Simulation summary

harmonic transition-state theory on r2SCAN+rVV10//rev-vdW-DF2 gives the reaction Ir(C2H4)2(Cp)* → Ir(C2H4)2* + (Cp)* on Ir(211) precovered with 7.7 NH per nm² (1.82 nm² cell) (remark: the same calculation in rev-vdW-DF2 missed its lab check on clean surfaces' barriers; an adsorbate's ring lies on the surface, and has nearly left its metal; may be too fast, as any rise to the separated fragments isn't counted) a log10 of the forward rate coefficient in s⁻¹ at 200 °C of 11.6, a log10 of the forward rate coefficient in s⁻¹ at 300 °C of 11.9 and a log10 of the forward rate coefficient in s⁻¹ at 400 °C of 12.2. harmonic transition-state theory on r2SCAN+rVV10//rev-vdW-DF2 gives CH3CH2CHC(ads) → CH3CHCHC(ads) + H(ads) on tetragonal MoSi2(110) (Mo/Si termination) (remark: the same calculation in rev-vdW-DF2 missed its lab check on barriers) a log10 of the forward rate coefficient in s⁻¹ at 200 °C of 7.7, a log10 of the forward rate coefficient in s⁻¹ at 300 °C of 8.5, a log10 of the forward rate coefficient in s⁻¹ at 400 °C of 9.1 and a log10 of the reverse reaction rate per site in s⁻¹ at unit coverages and 300 °C of 7.8. harmonic transition-state theory on RPBE//rev-vdW-DF2 predicts that the reaction Rh(CH2CHCH2)(CO)2* → Rh(CO)2* + CH2CHCH2* on Rh(211) precovered with 1.9 CH2CHCH2 per nm² (1.07 nm² cell) (remark: the layer rearranges into a higher form than its reference, and a lower one may exist; may be too fast, as any rise to the separated fragments isn't counted) has a log10 of the forward rate coefficient in s⁻¹ at 200 °C of 12.1, a log10 of the forward rate coefficient in s⁻¹ at 300 °C of 12.2, a log10 of the forward rate coefficient in s⁻¹ at 400 °C of 12.3 and a log₁₀ of the reaction probability per gas-surface collision at 300 °C, without blocking by the layer of 0.0. harmonic transition-state theory on optB88-vdW//rev-vdW-DF2 gives the reaction Rh(Cp)* → Rh(cyclo[CCHCHCHCH])* + H* on Al/Rh-terminated RhAl(110) precovered with 2.0 Al(CH3) per nm² (1.01 nm² cell) (remark: the same calculation in rev-vdW-DF2 missed its lab check on clean surfaces' barriers) a log10 of the forward rate coefficient in s⁻¹ at 200 °C of 1.1, a log10 of the forward rate coefficient in s⁻¹ at 300 °C of 3.1 and a log10 of the forward rate coefficient in s⁻¹ at 400 °C of 4.6. harmonic transition-state theory on RPBE//rev-vdW-DF2 gives the reaction IrF6* + H* → IrF5* + HF* on Si-terminated IrSi(011) (axes b < a < c) precovered with 10.2 H per nm² (1.57 nm² cell) (remark: the barrier may be too low, as DFT didn't follow the whole path; DFT didn't follow the whole path; may be too fast, as any rise to the separated fragments isn't counted; further bonds break past the saddle) a log10 of the forward rate coefficient in s⁻¹ per surface site at 200 °C, for unit coverages of the reactants of -0.6, a log10 of the forward rate coefficient in s⁻¹ per surface site at 300 °C, for unit coverages of the reactants of 2.0 and a log10 of the forward rate coefficient in s⁻¹ per surface site at 400 °C, for unit coverages of the reactants of 3.8. harmonic transition-state theory on rev-vdW-DF2 predicts that the reaction HfH(cyclo[CCHCHCHCH])Cp(NH)* → Hf(cyclo[CCHCHCHCH])Cp(NH)* + H* on Hf/N-terminated HfN(100) (remark: this method missed its lab check on barriers) has a log10 of the forward rate coefficient in s⁻¹ at 200 °C of 6.4, a log10 of the forward rate coefficient in s⁻¹ at 300 °C of 7.5, a log10 of the forward rate coefficient in s⁻¹ at 400 °C of 8.3 and a log10 of the reverse reaction rate per site in s⁻¹ at unit coverages and 300 °C of 10.4. harmonic transition-state theory on optB88-vdW//rev-vdW-DF2 gives the reaction SiH2Cl2* → SiH2Cl* + Cl* on Si-terminated MnP-type RhSi(011) (axes b < a < c) precovered with 8.8 Cl per nm² (1.58 nm² cell) (remark: the same calculation in rev-vdW-DF2 missed its lab check on clean surfaces' barriers) a log10 of the forward rate coefficient in s⁻¹ at 200 °C of -7.2, a log10 of the forward rate coefficient in s⁻¹ at 300 °C of -3.9, a log10 of the forward rate coefficient in s⁻¹ at 400 °C of -1.6 and a log₁₀ of the reaction probability per gas-surface collision at 300 °C, without blocking by the layer of -16.4. harmonic transition-state theory on r2SCAN+rVV10//rev-vdW-DF2 gives the reaction HCOOH* → HCOO* + H* on Ru(0001) precovered with 1.3 dmpd per nm² (1.59 nm² cell, dmpd: 2,4-dimethylpentadienyl) (remark: the same calculation in rev-vdW-DF2 missed its lab check on clean surfaces' barriers) a log10 of the forward rate coefficient in s⁻¹ at 200 °C of 13.0, a log10 of the forward rate coefficient in s⁻¹ at 300 °C of 13.1, a log10 of the forward rate coefficient in s⁻¹ at 400 °C of 13.1 and a log10 of the reverse reaction rate per site in s⁻¹ at unit coverages and 300 °C of 0.7. harmonic transition-state theory on RPBE//rev-vdW-DF2 predicts that AlH2(CH3)(ads) → AlH2(ads) + CH3(ads) on Al-terminated ZrAl3-type ZrAl3(110) has a log10 of the forward rate coefficient in s⁻¹ at 200 °C of 6.4, a log10 of the forward rate coefficient in s⁻¹ at 300 °C of 7.5, a log10 of the forward rate coefficient in s⁻¹ at 400 °C of 8.3, a log10 of the reverse reaction rate per site in s⁻¹ at unit coverages and 300 °C of 11.4 and a log10 of the reactive uptake coefficient per gas-surface collision at T = 300 °C of 0.0. harmonic transition-state theory on optB88-vdW//rev-vdW-DF2 predicts that the reaction RuCl2(CO)3* + AlH3* → RuCl(CO)3* + AlH3Cl* on Al/Ru-terminated RuAl(110) (remark: the same calculation in rev-vdW-DF2 missed its lab check on barriers; a much lower path may exist; the path's real top is probably higher; only an estimate, as no saddle converged) has a log10 of the forward rate coefficient in s⁻¹ per surface site at 200 °C, for unit coverages of the reactants of -8.3, a log10 of the forward rate coefficient in s⁻¹ per surface site at 300 °C, for unit coverages of the reactants of -4.5, a log10 of the forward rate coefficient in s⁻¹ per surface site at 400 °C, for unit coverages of the reactants of -1.8 and a log10 of the reverse reaction rate per site in s⁻¹ at unit coverages and 300 °C of -6.7. harmonic transition-state theory on r2SCAN+rVV10//rev-vdW-DF2 predicts that the reaction SiH3N(CH3)2* → N(CH3)2* + SiH3* on Ni/Si-terminated NiSi(010) (axes b < a < c) (remark: the same calculation in rev-vdW-DF2 missed its lab check on barriers) has a log10 of the forward rate coefficient in s⁻¹ at 200 °C of 9.2, a log10 of the forward rate coefficient in s⁻¹ at 300 °C of 10.1, a log10 of the forward rate coefficient in s⁻¹ at 400 °C of 10.7 and a log10 of the reactive uptake coefficient per gas-surface collision at T = 300 °C of 0.0. harmonic transition-state theory on RPBE//rev-vdW-DF2 gives the CH2N* → CH2* + N* step on a η2-CuAl(001) slab with Al/Cu termination, Miller indices referred to axes b < c < a (remark: a structure isn't fully relaxed) a log10 of the forward rate coefficient in s⁻¹ at 200 °C of -7.4, a log10 of the forward rate coefficient in s⁻¹ at 300 °C of -3.8 and a log10 of the forward rate coefficient in s⁻¹ at 400 °C of -1.2. harmonic transition-state theory on optB88-vdW//rev-vdW-DF2 predicts that MoF5* + H* → MoF4* + HF* on Mo(110) (10.7 H/nm² precoverage) (1.12 nm² cell) (remark: the same calculation in rev-vdW-DF2 missed its lab check on clean surfaces' barriers; an adsorbed state may be short-lived; only an estimate, as no saddle converged; may be too fast, as any rise to the separated fragments isn't counted) has a log10 of the forward rate coefficient in s⁻¹ per surface site at 200 °C, for unit coverages of the reactants of -4.0, a log10 of the forward rate coefficient in s⁻¹ per surface site at 300 °C, for unit coverages of the reactants of -0.8 and a log10 of the forward rate coefficient in s⁻¹ per surface site at 400 °C, for unit coverages of the reactants of 1.5. harmonic transition-state theory on RPBE//rev-vdW-DF2 predicts that AlH(CH3)2* dissociation to Al(CH3)2* and H* on the Al/Ni-terminated NiAl(110) surface at a preadsorbed CH3 coverage of 7.5 nm⁻² (0.94 nm² cell) (remark: the layer rearranges into a lower form than its reference; an adsorbed state may be short-lived; the layer has a lower arrangement that the search missed; counts from the reactant's rearranged layer; the top may be too high, as its layer is in a higher form than the reactant's; the reactant is unbound in this method, so this means little) has a log10 of the forward rate coefficient in s⁻¹ at 200 °C of 10.4, a log10 of the forward rate coefficient in s⁻¹ at 300 °C of 10.9 and a log10 of the forward rate coefficient in s⁻¹ at 400 °C of 11.2. harmonic transition-state theory on RPBE//rev-vdW-DF2 predicts that cyclo[C(CH3)N(CH3)SiN(CH3)]* ring-opening to SiN(C(CH3)(NCH3))(CH3)* over Co(0001) has a log10 of the forward rate coefficient in s⁻¹ at 200 °C of 8.9, a log10 of the forward rate coefficient in s⁻¹ at 300 °C of 9.6, a log10 of the forward rate coefficient in s⁻¹ at 400 °C of 10.1 and a log10 kb(300 °C) in s⁻¹, backward reaction of 1.2. harmonic transition-state theory on rev-vdW-DF2 predicts that the reaction Ti(N(CH3)2)3(Cp)* → Ti(N(CH3)2)3* + (Cp)* on Si-terminated C54-TiSi2(111) precovered with 17.6 Ti per nm² (1.82 nm² cell) (remark: this method missed its lab check on clean surfaces' barriers; the program warned about an electronic state; an adsorbed state may be short-lived; may be too fast, as any rise to the separated fragments isn't counted) has a log10 of the forward rate coefficient in s⁻¹ at 200 °C of 12.2, a log10 of the forward rate coefficient in s⁻¹ at 300 °C of 12.3 and a log10 of the forward rate coefficient in s⁻¹ at 400 °C of 12.4. harmonic transition-state theory on RPBE//rev-vdW-DF2 gives the Si2Cl6* → 2SiCl3* step on Si-terminated NbSi2(10-12) + 5.2 I/nm² (1.53 nm² cell) (remark: only an estimate, as no saddle converged; may be too fast, as any rise to the separated fragments isn't counted; the reactant is unbound in this method, so this means little) a log10 of the forward rate coefficient in s⁻¹ at 200 °C of -13.3, a log10 of the forward rate coefficient in s⁻¹ at 300 °C of -8.9 and a log10 of the forward rate coefficient in s⁻¹ at 400 °C of -5.8. harmonic transition-state theory on r2SCAN+rVV10//rev-vdW-DF2 predicts that the AlH2* → AlH* + H* step on the (101) face of Al/Cu-terminated θ-CuAl2 (remark: the same calculation in rev-vdW-DF2 missed its lab check on barriers) has a log10 of the forward rate coefficient in s⁻¹ at 200 °C of 11.5, a log10 of the forward rate coefficient in s⁻¹ at 300 °C of 11.8, a log10 of the forward rate coefficient in s⁻¹ at 400 °C of 12.0 and a log10 of the reverse reaction rate per site in s⁻¹ at unit coverages and 300 °C of 8.8. harmonic transition-state theory on optB88-vdW//rev-vdW-DF2 predicts that the dissociation of adsorbed SiIN(CH3)2 to adsorbed N(CH3)2 and SiI on Si-terminated HfSi(210) (lattice constants b < c < a) (remark: the same calculation in rev-vdW-DF2 missed its lab check on barriers) has a log10 of the forward rate coefficient in s⁻¹ at 200 °C of 5.1, a log10 of the forward rate coefficient in s⁻¹ at 300 °C of 6.6, a log10 of the forward rate coefficient in s⁻¹ at 400 °C of 7.6 and a log10 of the reverse reaction rate per site in s⁻¹ at unit coverages and 300 °C of 9.0. harmonic transition-state theory on RPBE//rev-vdW-DF2 gives the reaction Si2Cl6* → 2 SiCl3* on Ni-terminated δ-Ni2Si(100) (axes b < a < c) precovered with 1.9 CH2CHCH2 per nm² (1.05 nm² cell) (remark: the barrier may be too high, as the path starts above the reactants' lowest state; the layer rearranges into a higher form than its reference, and a lower one may exist; may be too fast, as any rise to the separated fragments isn't counted; the reactant is unbound in this method, so this means little) a log10 of the forward rate coefficient in s⁻¹ at 200 °C of -7.1, a log10 of the forward rate coefficient in s⁻¹ at 300 °C of -3.4 and a log10 of the forward rate coefficient in s⁻¹ at 400 °C of -0.8. harmonic transition-state theory on rev-vdW-DF2 predicts that the dissociation of adsorbed CH3CH(CH3)NH2 into adsorbed CH3CH(CH3)NH and H on the Co/Si-terminated CoSi2(110) surface (remark: this method missed its lab check on barriers) has a log10 of the forward rate coefficient in s⁻¹ at 200 °C of 5.6, a log10 of the forward rate coefficient in s⁻¹ at 300 °C of 6.8, a log10 of the forward rate coefficient in s⁻¹ at 400 °C of 7.7, a log10 of the reverse reaction rate per site in s⁻¹ at unit coverages and 300 °C of 2.5 and a log10 of the reactive uptake coefficient per gas-surface collision at T = 300 °C of -0.2. harmonic transition-state theory on optB88-vdW//rev-vdW-DF2 predicts that the reaction Co(iPr-amd)2* → Co(CH3CH(CH3)NC(CH3)NC(CH3)CH3)(iPr-amd)* + H* on Co/Si-terminated CoSi(100) precovered with 14.1 Si per nm² (1.56 nm² cell, iPr-amd: N,N'-diisopropylacetamidinate) (remark: the same calculation in rev-vdW-DF2 missed its lab check on clean surfaces' barriers; the surface itself rearranges; DFT didn't follow the whole path; may be too fast, as any rise to the separated fragments isn't counted) has a log10 of the forward rate coefficient in s⁻¹ at 200 °C of -1.0, a log10 of the forward rate coefficient in s⁻¹ at 300 °C of 1.1, a log10 of the forward rate coefficient in s⁻¹ at 400 °C of 2.6 and a log10 of the reactive uptake coefficient per gas-surface collision at T = 300 °C of 0.0. harmonic transition-state theory on RPBE//rev-vdW-DF2 gives the CH3CH2CH3* → CH3CH2CH2* + H* step on ZrSi2(021) with Si termination and axes c < a < b (remark: the barrier may be too low, as DFT didn't follow the whole path; the reactant is unbound in this method, so this means little) a log10 of the forward rate coefficient in s⁻¹ at 200 °C of -3.3, a log10 of the forward rate coefficient in s⁻¹ at 300 °C of -0.7 and a log10 of the forward rate coefficient in s⁻¹ at 400 °C of 1.1. harmonic transition-state theory on rev-vdW-DF2 predicts that the loss of one H atom from adsorbed (CH3)2NNH2 to the Pt(111) surface, leaving CH3N(CH3)NH* and H* (remark: this method missed its lab check on barriers) has a log10 of the forward rate coefficient in s⁻¹ at 200 °C of 4.0, a log10 of the forward rate coefficient in s⁻¹ at 300 °C of 5.4, a log10 of the forward rate coefficient in s⁻¹ at 400 °C of 6.4, a log10 of the reverse reaction rate per site in s⁻¹ at unit coverages and 300 °C of 5.2 and a log10 of the reactive uptake coefficient per gas-surface collision at T = 300 °C of 0.0.